| formula | system | method | remark | Si 2p BE (vs. E$_F$, calibrated to one measured line) [eV] |
|---|---|---|---|---|
| TiN(111)/o-Hf$_{0.5}$Zr$_{0.5}$O$_2$/TiN(111) heterostructure with extra O at an areal density of 5.6 nm⁻² | added Si atom (bonded to 2 O at 1.66 to 1.78 Å and 2 Ti at 2.50 to 2.54 Å; 2.0 Å into the orthorhombic Hf0.5Zr0.5O2 from the electrode's outer plane that the polarization points towards) at Si on Hf's site (2.0 Å into the orthorhombic Hf0.5Zr0.5O2 from the electrode's outer plane that the polarization points towards) in a stack | r2SCAN ΔSCF | atoms' shifts narrowly missed their lab check; one small model of the interface; the oxide has a head-to-head domain wall; includes a wider rearrangement of the stack; atoms move off their sites; the oxide's binding energies are probably too high | 100.13 |
| amorphous SiO2 between TiN(001) electrodes with 1.7 more O per nm² | Si atom (bonded to 2 O at 1.63 to 1.70 Å and 2 N at 1.64 to 1.76 Å; bonded to the added N; 2.1 Å into the amorphous SiO2 from the electrode's outer plane) at N on O's site (1.9 Å into the amorphous SiO2 from the electrode's outer plane) in a stack | LAK ΔSCF on r2SCAN geometries | atoms' shifts narrowly missed their lab check; one small model of the interface; the oxide's binding energies are probably too high | 102.35 |